First-principles data

According to hybrid DFT (HSE06), a C atom (bonded to 1 H at 1.10 Å and 3 Si at 1.87 Å; 0.7 Å into the 4H-SiC from the interface) in a stack of SiO2/4H-SiC(11-20) structure after nitridation (remark: one small model of the interface) has an intrinsic-atomic-orbital (IAO) charge of C (ground state) of -1.05 e.